Computed values

Crystal; System; Functional; Remark; A_iso(¹¹⁵In) [MHz]; ¹¹⁵In dipolar hyperfine coupling T (A∥ = A_iso + 2T) [MHz]
cubic indium oxide; Al substitutional on In complexed with an Al substitutional on In, charge +1, spin 1/2, on the In site with 6 O at a mean 2.18 Å and the In site with 6 O at a mean 2.19 Å, about C1 symmetry, nucleus: In with 6 O at 2.11 to 2.32 Å, 2.32 Å from the atom with the most spin; PBEsol on HSE06 geometries; the isotropic part lacks core polarization; -150; -3.01